Cd$_2$TeSe [P$\bar{4}$m2, No. 115] by r2SCAN+rVV10 → a-axis thermal pressure coefficient at 300 K 0.57 MPa/K, b-axis thermal pressure coefficient at 300 K 0.57 MPa/K, c-axis thermal pressure coefficient at 300 K 0.52 MPa/K